DFT results

[GFN1-xTB (tight binding)] SiGe (Ama2), +3% shear strain between [001] and [010]: lowest Γ-point phonon frequency excluding acoustic modes (imaginary reported as negative) = 58.83 1/cm
[DFT (LDA)] hexagonal InN, +1.5% uniaxial strain along [1-100], other dimensions held: lowest Γ-point phonon frequency excluding acoustic modes (imaginary reported as negative) = 85.53 1/cm
[DFT (LDA)] ScTeCl, nanosheet, +3.6% uniaxial strain in its plane, at right angles to a shortest lattice vector, other dimensions held: lowest Γ-point phonon frequency excluding acoustic modes (imaginary reported as negative) = 27.12 1/cm
[SevenNet-0 (machine-learned potential)] rhombohedral RbAuC2N2 (No. 148): lowest Γ-point phonon frequency excluding acoustic modes (imaginary reported as negative) = -45.77 1/cm